Calculated properties

Within optB86b-vdW, a bilayer of WSSe (S-W-Se from the bottom) on WSSe (Se-W-S from the bottom) in AbA BaB stacking (stacking notation starts at the bottom, capitals mark anions) (remark: not checked against measurements) is found to have an ω_shear (rigid layers) of 15.5 cm⁻¹ and an interlayer breathing frequency ωLB in the rigid-layer model of 28.5 cm⁻¹.

a bilayer of α-In2Se3 (fourfold side down) on α-In2Se3 (fourfold side up) in AcBbA CbBaC stacking (stacking notation starts at the bottom, capitals mark anions) was studied in rev-vdW-DF2 (remark: not checked against measurements), where its ω_shear (rigid layers) equals 13.4 cm⁻¹ and its interlayer breathing frequency ωLB in the rigid-layer model equals 20.6 cm⁻¹.